Calculated properties

- monoclinic MgScPt (P2_1/m, No. 11): vdW-DF3-opt2 N(E) within ~0.4 eV of EF 0.606 states/eV per atom
- orthorhombic Rb2CuAuC4 (Pmmm, No. 47), at 1.5 gigapascals: HSE06 lowest optical phonon frequency at Γ (imaginary shown as negative) 27.20 cm^-1
- In7P2As2Sb3 (I-4m2): PET-MAD-S 1.6 (machine-learned potential) average volume per atom 30.2 Å³ per atom
- TiPtCu2 (Cmcm): LDA N(E) within ~0.2 eV of EF 0.895 states/eV per atom
- tetragonal K2AgAuH6 (I4/mmm, No. 139): r2SCAN E_f -0.17 eV/atom
- monoclinic Si2S3O (C2, No. 5): PBEsol Hill-averaged shear modulus GH 23.74 GPa, aggregate Young's modulus Y (VRH) 56.00 GPa, ω_max(Γ) of the simulation cell 936.5 cm^-1, formation energy referenced to the I-42d phases of SiS2 and SiO2 66.46 meV/atom, Poisson's ratio (Hill) 0.180, isotropic aggregate VP 5.126 km/s
- monoclinic Ca2PbWO6 (C2/m, No. 12): G0W0+BSE RI at 589 nm (incl. excitons) 2.657
- orthorhombic La3In2 (Immm, No. 71): PBEsol (remark: without LO-TO splitting) maximum zone-center phonon frequency (no LO-TO splitting) 156 cm^-1
- Rb2Ca2H4ClF (I4/mmm): rVV10 (remark: without LO-TO splitting) maximum zone-center phonon frequency (no LO-TO splitting) 1246 cm^-1
- cubic MgTlBi (F-43m, No. 216): WC bulk modulus B0 36 GPa
- trigonal Ca2MgS3 (P-3m1, No. 164): PBEsol mh* (harmonic average over directions) 0.502 mₑ, Hill-averaged shear modulus GH 42.58 GPa, aggregate Young's modulus Y (VRH) 105.3 GPa, c11 119.3 GPa, c12 38.47 GPa
- monoclinic CoPtCu10 (C2/m, No. 12): r2SCAN average volume per atom 11.9 Å³ per atom
- rhombohedral CdScAsSe (R3m, No. 160): LDA average volume per atom 27.2 Å³ per atom
- SrCuBi (I41md): PBEsol E_f -0.48 eV/atom
- cubic Ba2LuFeO6 (Fm-3m, No. 225): AM05 (remark: not the ground state; without LO-TO splitting) maximum zone-center phonon frequency (no LO-TO splitting) 704 cm^-1
- trigonal Li5Zn4 (P-3m1, No. 164): MACE-MPA-0 (machine-learned potential) lowest optical phonon frequency at Γ (imaginary shown as negative) 73.00 cm^-1